DFT results

Within HSE06 (partly with r2SCAN force constants) + T-matrix and Boltzmann transport, a Na substitutional on Ga in zinc-blende gallium monoarsenide (#216) (charge -2, no free-carrier scattering, 1e20 defects/cm³) (remark: the same calculation in r2SCAN missed its lab check on dopants that give free carriers; the defect's scattering is probably a little low) is found to have a phonon heat conductivity at a temperature of 200 K of 27.6 W m⁻¹ K⁻¹, a phonon heat conductivity at a temperature of 400 K of 16.8 W m⁻¹ K⁻¹ and a phonon heat conductivity at a temperature of 600 K of 12.1 W m⁻¹ K⁻¹. Within PBEsol (partly with r2SCAN force constants) + T-matrix and Boltzmann transport, a Ge substitutional on Mg in rock-salt magnesium monoxide (charge +2, no free-carrier scattering, 1e20 defects/cm³) (remark: the same calculation in r2SCAN missed its lab check on dopants that give free carriers; the defect's scattering is probably a little low) is found to have a phonon heat conductivity at a temperature of 200 K of 61.5 W m⁻¹ K⁻¹, a phonon heat conductivity at a temperature of 400 K of 32.1 W m⁻¹ K⁻¹ and a phonon heat conductivity at a temperature of 600 K of 21.2 W m⁻¹ K⁻¹. A P substitutional on C in 4H-carborundum (4H polytype, quasi-cubic (k) C site, charge +1, no free-carrier scattering, 1e20 defects/cm³, averaged over directions) was studied in r2SCAN + T-matrix and Boltzmann transport (remark: this method missed its lab check on dopants that give free carriers; the defect's scattering is probably a little low), where its phonon heat conductivity at a temperature of 200 K equals 567 W m⁻¹ K⁻¹, its phonon heat conductivity at a temperature of 400 K equals 196 W m⁻¹ K⁻¹ and its phonon heat conductivity at a temperature of 600 K equals 123 W m⁻¹ K⁻¹. Within r2SCAN + T-matrix and Boltzmann transport, a N substitutional on P in zinc-blende indium monophosphide (#216) (neutral, 1e20 defects/cm³) (remark: this method missed its lab check) is found to have a phonon heat conductivity at a temperature of 200 K of 61.0 W m⁻¹ K⁻¹, a phonon heat conductivity at a temperature of 400 K of 30.7 W m⁻¹ K⁻¹ and a phonon heat conductivity at a temperature of 600 K of 19.3 W m⁻¹ K⁻¹.